| Crystal | Space group | System | Functional | Shortest distance between the two Au atoms [Å] |
|---|---|---|---|---|
| Zn₄Ni₄AuPd₇ | Amm2 | middle pair | PBEsol | 4.216 |
| B₂₄AuSi₇ | P1 | middle pair | r2SCAN | 3.753 |